{"compound": "Q³ α-cristobalite SiO2(101) surface (4.9 SiOH nm⁻²)", "system": "band of the O-H stretch of OH bonded to Hf (the lower in wavenumber of 2 such; one mode per cell) at the reacting site after the step Hf-O-H* + SiH(NMe2)3 → Hf-O-SiH(NMe2)2* + HNMe2 (earlier: HfCl4 binds at O-H and loses Cl as HCl, then H2O replaces the grafted group's Cl with OH, releasing HCl (three times)), 1.6 nm² per periodic cell", "method": "r²SCAN+rVV10", "remark": "such values missed their lab check in r2SCAN+rVV10; the product may have lower forms", "harmonic wavenumber [cm-1]": 3814, "anharmonic wavenumber (Morse estimate) [cm-1]": 3630, "harmonic wavenumber with D in place of H [cm-1]": 2776}